First-principles data

1. cubic gallium(III) phosphide: HSE06 calculated smallest direct gap 2.567 eV; vs expt.: smallest direct gap 2.74 eV (gap at the Γ point)